First-principles data

According to HSEsol, a nanosheet of FeMnSSe (+1.2% in-plane uniaxial strain perpendicular to the shortest lattice vector) (remark: doubtful) has a largest local spin magnetic moment μ_spin of 3.883 μB.